Relaxed structures from a DFT study of Au on Si's site next to S on Si's site in Si (Fd-3m)

They can include metastable forms and reference structures, such as a clean host or a free molecule. Learned potentials proposed many of the starting structures, and made any amorphous part.

A periodic cell (AuSSi254, net moment 1 μB), relaxed in DD-r2SCAN (8.5% exact exchange):
256
Lattice="-10.8755 10.8755 10.8755 10.8755 -10.8755 10.8755 10.8755 10.8755 -10.8755" pbc="T T T"
Si 8.163 10.874 -8.157
Si 9.518 6.796 -6.796
Si 14.953 6.795 -6.793
Si 6.808 9.515 -6.795
Si 12.237 9.511 -6.8
Si 10.876 5.437 -5.435
Si 16.305 5.432 -5.429
Si 8.162 8.156 -5.433
Si 13.593 8.151 -5.433
Si 5.464 10.881 -5.428
Si 10.878 10.868 -5.444
Si 9.515 4.079 -4.079
Si 14.946 4.074 -4.072
Si 6.796 6.798 -4.081
Si 12.234 6.79 -4.069
Si 9.52 9.517 -4.074
Si 6.812 12.245 -4.067
Si 4.087 14.964 -4.069
Si 4.108 9.545 -4.048
Si 5.432 2.723 -2.723
Si 16.309 2.715 -2.714
Si 8.154 5.435 -2.719
Si 13.588 5.425 -2.702
Si 5.45 8.151 -2.706
Si 10.876 8.155 -2.714
Si 2.728 10.881 -2.691
Si 8.166 10.879 -2.71
Si 5.444 13.6 -2.711
Si 2.717 16.319 -2.716
Si 4.079 1.36 -1.361
Si 20.392 1.355 -1.353
Si 6.797 4.073 -1.359
Si 17.668 4.074 -1.352
Si 4.075 6.798 -1.36
Si 9.514 6.795 -1.359
Si 6.804 9.521 -1.352
Si 1.363 14.958 -1.354
Si 12.229 4.058 -1.343
Si 14.929 6.794 -1.333
Si 1.36 9.515 -1.348
Si 4.089 12.245 -1.344
Si 0.001 -0.002 0.002
Si 16.297 0.001 0.019
Si 2.719 2.728 -0.011
Si 8.155 2.706 -0.001
Si 13.593 2.689 0.024
Si 19.032 2.716 0.003
Si 0.001 5.438 0
Si 5.437 5.435 -0.002
Si 10.873 5.433 0.002
Si 16.306 5.434 0.005
Si 2.723 8.156 0.006
Si 8.16 8.155 0.005
Si 13.58 8.16 0.015
Si -0.001 10.874 0.007
Si 5.446 10.879 0.01
Si 2.717 13.597 0.008
Si -0.002 16.315 0.002
Si 4.079 -1.361 1.36
Si 12.2 1.323 1.378
Si 1.361 1.364 1.353
Si 6.796 1.353 1.366
Si 17.676 1.356 1.362
Si -1.359 4.077 1.36
Si 4.077 4.079 1.359
Si 9.51 4.074 1.354
Si 14.948 4.073 1.365
Si 1.359 6.796 1.362
Si 6.796 6.795 1.358
Si 12.226 6.797 1.365
Si -1.36 9.511 1.363
Si 4.082 9.517 1.364
Si 9.516 9.522 1.361
Si 1.358 12.234 1.364
Si 6.803 12.246 1.363
Si -1.36 14.953 1.36
Si 4.078 14.954 1.363
Si 1.361 17.673 1.358
Si -1.357 20.387 1.359
Si 16.329 -2.719 2.717
Si 2.718 0 2.714
Si 8.159 -0.039 2.7
Si 13.637 0.03 2.749
Si 0.002 2.719 2.717
Si 5.435 2.715 2.715
Si 10.876 2.723 2.72
Si 16.325 2.727 2.715
Si -2.718 5.44 2.718
Si 2.72 5.437 2.72
Si 8.158 5.433 2.717
Si 13.593 5.439 2.72
Si -0.002 8.153 2.721
Si 5.441 8.155 2.721
Si 10.875 8.161 2.719
Si -2.718 10.873 2.72
Si 2.712 10.868 2.722
Si 8.159 10.883 2.721
Si -0.002 13.595 2.722
Si 5.422 13.582 2.724
Si -2.719 16.313 2.721
Si 2.718 16.314 2.721
Si 0.001 19.028 2.718
Si 9.533 1.323 4.044
Si 9.401 -4.06 4.141
Si 6.79 -1.367 4.088
Si -1.355 1.358 4.077
Si 4.075 1.359 4.077
Si 14.985 1.382 4.108
Si -4.073 4.082 4.082
Si 1.359 4.079 4.078
Si 6.813 4.058 4.073
Si 12.236 4.081 4.08
Si -1.362 6.797 4.081
Si 4.087 6.79 4.078
Si 9.521 6.797 4.07
Si 1.355 9.511 4.081
Si 6.801 9.519 4.076
Si -1.367 12.24 4.08
Si 4.068 12.226 4.079
Si 6.775 14.938 4.079
Si 1.359 14.955 4.079
S 12.369 -1.224 4.213
Si 10.82 -5.421 5.418
Si 16.286 -5.412 5.435
Si 5.431 -0.005 5.435
Si -2.711 2.721 5.437
Si 2.719 2.717 5.434
Si 8.179 2.689 5.438
Si 13.602 2.737 5.446
Si -5.436 5.444 5.437
Si 0.001 5.439 5.438
Si 5.453 5.425 5.433
Si 10.876 5.439 5.437
Si -2.722 8.16 5.438
Si 2.723 8.151 5.437
Si 8.171 8.16 5.424
Si -0.005 10.876 5.438
Si 5.438 10.876 5.436
Si -2.731 13.604 5.439
Si 2.715 13.592 5.438
Si 8.083 -2.743 5.491
Si 13.633 -2.688 5.477
Si 10.905 0.03 5.481
Si 9.515 -6.801 6.808
Si 12.191 -4.06 6.767
Si 4.073 -1.362 6.803
Si 9.522 -1.398 6.781
Si 1.359 1.351 6.788
Si 6.798 1.35 6.792
Si 12.264 1.382 6.829
Si -1.357 4.079 6.797
Si 4.084 4.074 6.79
Si 9.521 4.073 6.792
Si -4.078 6.799 6.798
Si 1.363 6.795 6.797
Si 6.823 6.794 6.773
Si 12.234 6.8 6.796
Si -1.36 9.515 6.799
Si 4.083 9.514 6.792
Si 9.514 9.52 6.799
Si -4.081 12.236 6.799
Si 1.357 12.234 6.795
Si 6.795 12.234 6.8
Si 6.745 -4.082 6.85
Si 13.591 -5.412 8.13
Si 8.175 0.001 8.141
Si 0.004 2.707 8.142
Si 2.727 5.432 8.15
Si -5.445 8.158 8.15
Si 5.471 8.154 8.121
Si 10.87 -8.161 8.162
Si 8.146 -5.443 8.163
Si 5.401 -2.722 8.191
Si 10.873 -2.719 8.173
Si 2.716 0 8.157
Si 5.442 2.715 8.153
Si 10.871 2.727 8.169
Si -2.716 5.44 8.155
Si 8.161 5.434 8.15
Si -0.001 8.152 8.156
Si 10.875 8.16 8.155
Si -2.721 10.872 8.16
Si 2.715 10.871 8.15
Si 8.149 10.876 8.166
Si -0.004 13.59 8.155
Si 12.232 -6.784 9.501
Si 9.508 -4.086 9.521
Si 1.356 -1.356 9.521
Si 6.804 -1.364 9.507
Si -1.357 1.37 9.523
Si 4.08 1.359 9.515
Si 9.518 1.356 9.52
Si -4.073 4.086 9.522
Si 1.359 4.063 9.495
Si 6.804 4.074 9.512
Si -6.797 6.799 9.517
Si -1.355 6.789 9.516
Si 4.131 6.794 9.465
Si 9.518 6.796 9.512
Si -4.084 9.507 9.511
Si 1.368 9.509 9.51
Si 6.788 9.512 9.524
Si -1.354 12.228 9.516
Si 4.072 12.226 9.517
Si 2.772 8.132 10.803
Si 8.154 -2.721 10.878
Si 0.001 0.007 10.879
Si 5.446 0.001 10.869
Si -2.708 2.739 10.888
Si 2.722 2.723 10.871
Si 8.158 2.716 10.876
Si -5.44 5.44 10.879
Si 0.03 5.434 10.853
Si 5.443 5.432 10.866
Si -2.726 8.146 10.869
Si -8.157 8.16 10.873
Si 8.158 8.155 10.874
Si -0.02 10.836 10.879
Si -5.436 10.872 10.874
Si 1.422 6.815 12.12
Si 6.792 -4.08 12.237
Si 4.079 -1.355 12.233
Si 1.359 1.37 12.236
Si 6.803 1.355 12.236
Si -1.353 4.114 12.243
Si 4.088 4.075 12.235
Si -4.079 6.789 12.241
Si 6.802 6.79 12.227
Si -1.371 9.479 12.224
Si 4.061 9.478 12.241
Si 2.699 5.455 13.54
Au -0.074 7.958 13.521
Si 5.435 -2.716 13.595
Si 2.719 0.008 13.592
Si -0.005 2.735 13.591
Si 5.443 2.715 13.589
Si -2.743 5.434 13.625
Si -5.44 8.152 13.595
Si 1.341 4.12 14.937
Si 4.047 6.815 14.911
Si 4.076 -4.076 14.954
Si 1.357 -1.353 14.952
Si 6.793 -1.356 14.955
Si -1.359 1.371 14.954
Si 4.072 1.372 14.954
Si 6.781 4.092 14.952
Si 2.714 -2.715 16.31
Si -0.003 0.008 16.314
Si 5.431 0.007 16.312
Si -2.724 2.723 16.317
Si 2.7 2.745 16.295
Si 4.073 -1.357 17.668
Si 1.358 1.372 17.667
Si 4.069 4.084 17.664
Si 2.717 0.007 19.026
Si 1.36 -1.356 20.388

A periodic cell (AuSSi254, charge -1), relaxed in DD-r2SCAN (8.5% exact exchange):
256
Lattice="-10.8755 10.8755 10.8755 10.8755 -10.8755 10.8755 10.8755 10.8755 -10.8755" pbc="T T T"
Si 10.884 8.166 -8.158
Si 8.156 10.873 -8.156
Si 9.532 6.814 -6.797
Si 6.8 9.514 -6.792
Si 9.512 12.236 -6.797
Si 5.442 5.436 -5.432
Si 10.877 5.443 -5.434
Si 8.168 8.159 -5.426
Si 8.15 13.598 -5.44
Si 4.071 4.086 -4.07
Si 9.519 4.082 -4.074
Si 6.799 6.8 -4.075
Si 12.236 6.804 -4.075
Si 4.077 9.513 -4.079
Si 9.526 9.521 -4.062
Si 6.779 12.235 -4.095
Si 5.442 2.724 -2.72
Si 10.877 2.722 -2.713
Si 2.725 5.447 -2.71
Si 8.162 5.444 -2.713
Si 13.59 5.43 -2.726
Si 5.44 8.159 -2.714
Si 10.899 8.161 -2.69
Si 2.72 10.876 -2.719
Si 8.133 10.882 -2.739
Si 5.434 13.605 -2.731
Si 2.711 16.293 -2.696
Si 6.799 4.081 -1.356
Si 12.236 4.082 -1.353
Si 17.68 4.068 -1.368
Si 4.077 6.804 -1.352
Si 1.361 9.515 -1.36
Si 6.799 9.517 -1.357
Si 4.08 12.239 -1.363
Si 9.486 12.231 -1.388
Si 9.532 1.36 -1.342
Si 9.518 6.807 -1.349
Si 1.358 14.936 -1.342
Si 5.437 0.005 -0.004
Si 10.884 -0.002 0.01
Si 16.306 -0.004 0.007
Si 2.72 2.718 -0.005
Si 8.168 2.73 0.003
Si 13.594 2.716 0.001
Si 19.037 2.711 -0.003
Si 0.006 5.432 -0.003
Si 5.44 5.442 0.003
Si 16.318 5.419 -0.005
Si 10.899 5.466 0.005
Si 2.722 8.163 0.007
Si 8.166 8.171 0.015
Si 0.002 10.875 0.001
Si 5.441 10.88 0
Si 2.719 13.585 0.01
Si 2.713 19.032 -0.004
Si 4.073 -1.355 1.355
Si 14.948 -1.364 1.364
Si 1.357 1.361 1.355
Si 6.8 1.364 1.357
Si 12.237 1.359 1.367
Si 17.672 1.357 1.359
Si -1.357 4.075 1.356
Si 4.077 4.078 1.357
Si 9.526 4.094 1.365
Si 14.952 4.074 1.361
Si 1.361 6.797 1.359
Si 6.799 6.799 1.361
Si 12.24 6.833 1.408
Si -1.356 9.517 1.361
Si 4.082 9.52 1.364
Si 9.539 9.523 1.367
Si 1.359 12.232 1.367
Si 6.805 12.235 1.36
Si 4.08 14.953 1.36
Si 1.354 17.669 1.357
Si 5.43 -2.713 2.716
Si 16.313 -2.724 2.724
Si 2.715 0.003 2.716
Si 8.156 0 2.717
Si 13.591 -0.003 2.722
Si 0 2.717 2.72
Si 5.427 2.709 2.718
Si 10.874 2.721 2.721
Si 16.312 2.716 2.718
Si -2.713 5.43 2.723
Si 2.72 5.437 2.72
Si 8.133 5.418 2.726
Si 13.591 5.431 2.722
Si 0.002 8.157 2.718
Si 5.441 8.156 2.724
Si -2.713 10.878 2.722
Si 2.721 10.878 2.722
Si 8.168 10.877 2.721
Si -0.003 13.594 2.721
Si 5.442 13.594 2.717
Si -2.7 16.336 2.726
Si 2.717 16.313 2.717
Si 10.85 8.154 2.775
Si 1.361 -1.353 4.078
Si 6.797 -1.36 4.076
Si 12.232 -1.365 4.08
Si 4.07 1.356 4.078
Si 9.512 1.359 4.08
Si 14.946 1.359 4.076
Si 1.357 4.081 4.079
Si 6.779 4.061 4.079
Si 12.225 4.08 4.087
Si 17.665 4.082 4.077
Si -1.364 6.804 4.076
Si 4.08 6.793 4.083
Si 9.486 6.768 4.074
Si 14.905 6.833 4.073
Si 1.359 9.523 4.076
Si 6.805 9.516 4.079
Si 12.225 9.476 4.088
Si -1.362 12.243 4.087
Si 4.082 12.236 4.08
Si -4.05 14.983 4.074
Si 1.358 14.956 4.08
Si 2.719 -2.719 5.435
Si 8.161 -2.722 5.431
Si 13.595 -2.724 5.438
Si -0.001 0.002 5.441
Si 5.436 -0.001 5.435
Si 10.876 0 5.437
Si 16.303 -0.002 5.428
Si 2.716 2.719 5.441
Si 8.15 2.716 5.442
Si 13.591 2.721 5.438
Si -0.005 5.443 5.435
Si 5.434 5.425 5.449
Si 10.866 5.439 5.447
Si -2.748 8.161 5.414
Si 2.719 8.166 5.428
Si 8.157 8.151 5.443
Si 10.881 10.835 5.432
Si -0.003 10.878 5.438
Si 5.442 10.874 5.438
Si -2.721 13.603 5.447
Si 2.717 13.593 5.437
Si 5.44 16.308 5.431
Si 13.538 8.154 5.462
Si -5.436 10.931 5.462
Si 6.805 -4.087 6.788
Si 12.236 -4.087 6.793
Si 4.076 -1.358 6.793
Si 9.518 -1.364 6.794
Si 1.35 1.368 6.799
Si 6.79 1.357 6.801
Si 12.233 1.359 6.8
Si -1.364 4.082 6.793
Si 4.072 4.067 6.814
Si 9.511 4.074 6.801
Si 14.947 4.094 6.787
Si -4.089 6.807 6.794
Si 1.358 6.814 6.78
Si 6.793 6.794 6.8
Si 12.238 6.768 6.826
Si -1.377 9.521 6.787
Si 4.08 9.516 6.797
Si 9.507 9.522 6.805
Si -4.05 12.231 6.826
Si 1.358 12.236 6.8
Si 6.805 12.233 6.793
Si 4.081 14.95 6.794
Si 8.164 -5.446 8.149
Si 5.442 -2.725 8.139
Si 2.715 0.002 8.15
Si 8.163 0.004 8.15
Si 2.711 5.461 8.137
Si -5.453 8.171 8.147
Si -0.012 8.159 8.145
Si 10.882 -2.722 8.151
Si -0.01 2.728 8.159
Si 5.432 2.694 8.185
Si 10.871 2.716 8.162
Si -2.726 5.444 8.151
Si 8.15 5.432 8.163
Si 5.434 8.154 8.162
Si 10.869 8.151 8.156
Si -2.7 10.882 8.18
Si 2.717 10.873 8.156
Si 8.147 10.868 8.166
Si 5.44 13.587 8.151
Si 12.236 -6.802 9.508
Si 4.099 -4.098 9.497
Si 9.525 -4.087 9.508
Si 6.816 -1.381 9.497
Si 9.512 1.357 9.523
Si -4.082 4.081 9.514
Si 1.363 4.107 9.487
Si 6.786 4.075 9.526
Si -6.8 6.799 9.513
Si -1.363 6.8 9.514
Si 4.076 6.794 9.518
Si 9.512 6.794 9.519
Si -4.081 9.517 9.513
Si 1.354 9.514 9.512
Si 6.789 9.516 9.524
Si -6.798 12.235 9.508
Si 4.078 12.232 9.516
Si 1.364 -1.312 9.552
Si 4.029 1.353 9.552
Si 2.743 -2.743 10.852
Si 8.174 -2.725 10.87
Si 5.46 -0.026 10.852
Si -0.025 0.055 10.873
Si -2.719 2.724 10.87
Si 2.662 2.743 10.873
Si 8.128 2.694 10.881
Si -5.442 5.442 10.873
Si -0.006 5.436 10.87
Si 5.422 5.427 10.89
Si 10.863 5.425 10.878
Si -2.725 8.159 10.873
Si 2.713 8.152 10.875
Si 8.151 8.154 10.878
Si 10.875 10.874 10.871
S 4.203 -1.485 12.11
Si 6.816 -4.098 12.214
Si 1.35 1.368 12.195
Si -1.368 4.086 12.242
Si 4.07 4.055 12.243
Si 9.499 4.067 12.241
Si -4.087 6.804 12.236
Si 1.358 6.789 12.235
Si 6.795 6.794 12.237
Si -1.36 9.513 12.236
Si 9.516 9.516 12.233
Si 6.761 1.353 12.283
Si 5.46 -2.743 13.569
Si 0.006 2.712 13.555
Si -2.729 5.447 13.588
Si 2.716 5.425 13.597
Si -0.001 8.151 13.593
Au 2.618 0.099 13.694
Si 5.44 2.743 13.65
Si 6.761 -1.312 14.948
Si -1.33 1.352 14.947
Si 1.366 4.048 14.947
Si 4.117 1.368 14.963
Si -4.071 4.074 14.952
Si -6.797 6.797 14.952
Si -1.356 6.788 14.952
Si 4.077 6.789 14.954
Si 5.432 -5.41 16.289
Si -2.704 2.706 16.301
Si 2.758 2.712 16.307
Si 0.012 5.422 16.301
Si 4.07 -1.352 17.65
Si 1.366 1.352 17.642
Si -1.352 4.069 17.664
Si 2.716 0.002 19.02
Si 0.012 2.706 19.017
Si 1.358 -1.36 20.384
Si -1.356 1.358 20.383

A periodic cell (AuSSi254, net moment 1 μB), relaxed in r2SCAN:
256
Lattice="-10.8885 10.8885 10.8885 10.8885 -10.8885 10.8885 10.8885 10.8885 -10.8885" pbc="T T T"
Si 8.172 10.887 -8.167
Si 9.529 6.804 -6.805
Si 14.97 6.803 -6.801
Si 6.816 9.527 -6.803
Si 12.251 9.522 -6.809
Si 10.891 10.881 -5.45
Si 10.889 5.444 -5.442
Si 16.325 5.439 -5.435
Si 8.172 8.165 -5.44
Si 13.609 8.161 -5.439
Si 5.471 10.894 -5.435
Si 9.526 4.084 -4.084
Si 14.964 4.079 -4.077
Si 6.804 6.806 -4.086
Si 12.248 6.798 -4.074
Si 9.531 9.528 -4.079
Si 4.113 9.556 -4.053
Si 6.82 12.259 -4.072
Si 4.092 14.982 -4.074
Si 5.439 2.726 -2.726
Si 16.329 2.719 -2.717
Si 8.164 5.441 -2.722
Si 13.605 5.431 -2.706
Si 5.457 8.161 -2.709
Si 10.889 8.165 -2.718
Si 2.731 10.894 -2.695
Si 8.175 10.892 -2.713
Si 5.451 13.616 -2.715
Si 2.72 16.339 -2.72
Si 4.084 1.362 -1.363
Si 20.416 1.356 -1.355
Si 6.805 4.078 -1.361
Si 17.689 4.079 -1.354
Si 4.08 6.806 -1.362
Si 9.526 6.803 -1.361
Si 6.812 9.532 -1.354
Si 1.364 14.976 -1.355
Si 12.243 4.063 -1.345
Si 14.946 6.803 -1.335
Si 1.362 9.527 -1.349
Si 4.094 12.259 -1.346
Si 0.001 -0.003 0.002
Si 16.316 0.001 0.019
Si 2.723 2.732 -0.011
Si 8.165 2.709 -0.001
Si 13.61 2.692 0.023
Si 19.054 2.72 0.002
Si 0.001 5.444 0
Si 5.443 5.441 -0.002
Si 10.886 5.44 0.002
Si 16.326 5.44 0.005
Si 2.726 8.165 0.006
Si 8.17 8.165 0.005
Si 13.596 8.169 0.015
Si -0.001 10.887 0.007
Si 5.452 10.892 0.01
Si 2.72 13.613 0.008
Si -0.002 16.335 0.002
Si 4.084 -1.362 1.361
Si 12.215 1.324 1.379
Si 1.362 1.366 1.355
Si 6.804 1.355 1.368
Si 17.697 1.357 1.364
Si -1.361 4.082 1.362
Si 4.081 4.084 1.361
Si 9.521 4.079 1.356
Si 14.966 4.078 1.367
Si 1.361 6.804 1.364
Si 6.805 6.803 1.36
Si 12.24 6.805 1.367
Si -1.362 9.523 1.365
Si 4.086 9.528 1.365
Si 9.528 9.533 1.362
Si 1.359 12.248 1.366
Si 6.811 12.26 1.364
Si -1.361 14.971 1.362
Si 4.083 14.972 1.365
Si 1.363 17.694 1.359
Si -1.358 20.411 1.361
Si 16.348 -2.722 2.721
Si 2.722 0 2.718
Si 8.168 -0.039 2.703
Si 0.002 2.723 2.721
Si 5.441 2.718 2.719
Si 10.889 2.727 2.723
Si 16.344 2.73 2.718
Si -2.721 5.446 2.721
Si 2.723 5.444 2.723
Si 8.168 5.44 2.72
Si 13.609 5.446 2.723
Si -0.002 8.162 2.724
Si 5.448 8.165 2.724
Si 10.888 8.17 2.722
Si -2.721 10.886 2.724
Si 2.715 10.881 2.725
Si 8.169 10.896 2.724
Si -0.002 13.611 2.725
Si 5.429 13.599 2.727
Si -2.723 16.333 2.724
Si 2.722 16.334 2.724
Si 0.001 19.051 2.721
Si 13.654 0.031 2.752
Si 9.544 1.324 4.049
Si 9.414 -4.066 4.145
Si 6.799 -1.368 4.092
Si -1.357 1.36 4.082
Si 4.08 1.36 4.082
Si 15.002 1.384 4.113
Si -4.078 4.087 4.087
Si 1.361 4.084 4.083
Si 6.821 4.063 4.077
Si 12.25 4.086 4.085
Si -1.364 6.805 4.086
Si 4.092 6.798 4.083
Si 9.533 6.805 4.075
Si 1.357 9.522 4.086
Si 6.809 9.531 4.081
Si 4.073 12.241 4.083
Si -1.368 12.254 4.085
Si 1.36 14.972 4.084
Si 6.784 14.956 4.083
S 12.381 -1.229 4.216
Si 10.834 -5.427 5.426
Si 16.306 -5.419 5.442
Si 5.438 -0.005 5.441
Si -2.715 2.725 5.443
Si 2.722 2.72 5.441
Si 8.189 2.692 5.444
Si 0.001 5.445 5.444
Si 5.46 5.431 5.439
Si 10.889 5.446 5.443
Si -5.443 5.45 5.443
Si -2.725 8.17 5.445
Si 2.726 8.161 5.443
Si 8.181 8.169 5.431
Si -0.005 10.889 5.445
Si 5.444 10.889 5.443
Si -2.734 13.62 5.445
Si 2.718 13.608 5.445
Si 8.094 -2.747 5.497
Si 13.65 -2.692 5.484
Si 10.917 0.031 5.488
Si 13.618 2.74 5.452
Si 9.527 -6.809 6.816
Si 12.206 -4.065 6.775
Si 4.077 -1.363 6.811
Si 9.533 -1.399 6.789
Si 1.36 1.352 6.796
Si 6.806 1.352 6.8
Si 12.278 1.384 6.837
Si -1.358 4.084 6.806
Si 4.088 4.079 6.798
Si 9.532 4.078 6.8
Si -4.083 6.807 6.806
Si 1.365 6.803 6.805
Si 6.831 6.803 6.781
Si 12.249 6.808 6.804
Si -1.362 9.526 6.807
Si 4.088 9.525 6.8
Si 9.525 9.532 6.807
Si 1.359 12.249 6.803
Si 6.804 12.249 6.808
Si -4.085 12.25 6.807
Si 6.753 -4.086 6.858
Si 13.607 -5.419 8.14
Si 5.478 8.163 8.131
Si 10.883 -8.171 8.172
Si 8.156 -5.45 8.172
Si 5.408 -2.725 8.201
Si 10.886 -2.722 8.183
Si 2.72 0 8.167
Si 8.185 0.001 8.15
Si 0.004 2.71 8.152
Si 5.448 2.719 8.163
Si 10.884 2.73 8.179
Si -2.719 5.447 8.165
Si 2.73 5.439 8.16
Si 8.171 5.44 8.16
Si -5.452 8.168 8.159
Si -0.001 8.162 8.165
Si 10.888 8.17 8.165
Si -2.724 10.885 8.169
Si 2.718 10.884 8.161
Si 8.159 10.889 8.175
Si -0.004 13.607 8.164
Si 12.246 -6.792 9.512
Si 9.519 -4.09 9.533
Si 1.358 -1.358 9.532
Si 6.812 -1.366 9.519
Si -1.358 1.372 9.534
Si 4.085 1.36 9.527
Si 9.529 1.357 9.531
Si -4.078 4.09 9.533
Si 1.36 4.068 9.506
Si 6.812 4.079 9.523
Si -6.806 6.807 9.528
Si -1.356 6.797 9.528
Si 4.135 6.802 9.476
Si 9.529 6.804 9.523
Si -4.089 9.519 9.522
Si 1.369 9.52 9.522
Si 6.796 9.523 9.535
Si -1.355 12.243 9.527
Si 4.077 12.24 9.529
Si 2.774 8.141 10.817
Si 8.164 -2.724 10.891
Si 0.001 0.007 10.892
Si 5.452 0.001 10.882
Si -2.711 2.742 10.901
Si 2.725 2.726 10.884
Si 8.168 2.72 10.889
Si -5.447 5.447 10.892
Si 0.029 5.44 10.866
Si 5.449 5.439 10.879
Si -8.167 8.17 10.886
Si -2.729 8.156 10.882
Si 8.168 8.165 10.887
Si -0.02 10.85 10.892
Si -5.442 10.885 10.887
Si 1.423 6.822 12.137
Si 4.084 -1.357 12.248
Si 4.093 4.08 12.249
Si 6.81 6.798 12.242
Si -1.373 9.492 12.238
Si 6.8 -4.085 12.252
Si 1.361 1.372 12.251
Si 6.811 1.356 12.251
Si -1.354 4.118 12.257
Si -4.084 6.797 12.255
Si 4.066 9.489 12.256
Au -0.075 7.97 13.536
Si 5.442 -2.719 13.611
Si 2.722 0.008 13.608
Si -0.005 2.738 13.607
Si 5.449 2.718 13.606
Si -2.745 5.44 13.641
Si 2.703 5.461 13.557
Si -5.446 8.162 13.611
Si 4.053 6.823 14.929
Si 4.081 -4.08 14.972
Si 1.359 -1.355 14.97
Si 6.801 -1.357 14.973
Si -1.361 1.372 14.972
Si 4.077 1.373 14.971
Si 1.343 4.124 14.955
Si 6.789 4.096 14.969
Si 2.717 -2.718 16.329
Si -0.003 0.008 16.333
Si 5.437 0.007 16.331
Si -2.727 2.726 16.337
Si 2.703 2.747 16.315
Si 4.078 -1.358 17.689
Si 1.36 1.373 17.688
Si 4.074 4.089 17.685
Si 2.72 0.007 19.049
Si 1.362 -1.357 20.412
